formula  space group  theory  bulk modulus K [GPa]
Pt1 S8 Sn3  #166  DFT-PBEsol  43
CdMgW2O8  P2  SevenNet-0 (machine-learned potential)  122